[r2SCAN meta-GGA] Cu1 In2 P1 S2 (#119): density = 4.74 g/cm³, energy above competing phases = 16 meV/atom, cohesive energy = 3.53 eV/atom
[HSE06 hybrid DFT] Lu1 Mo1 O4 (#2), temperature: 300: lattice thermal conductivity along c at 300 K by the Boltzmann equation in HSE06 = 5.75 W/(m K)